According to HSE06 (partly with r2SCAN force constants) + T-matrix and Boltzmann transport, Mn_Si in 4H-SiC (4H structure, k site of the Si sublattice, defect charge -1, 4 unpaired spins, 1E20 defects/cm3, scattering by free electrons and holes omitted) (remark: the same calculation in r2SCAN missed its lab check on dopants that give free carriers; the defect's scattering is probably a little low; leaves out scattering by the defect's spin or reorientation; rough, as its electronic state depends on the k-points) has a lattice thermal conductivity at 300 K (perpendicular to c) of 187 W/(m K) and a lattice thermal conductivity at 300 K (along c) of 162 W/(m K).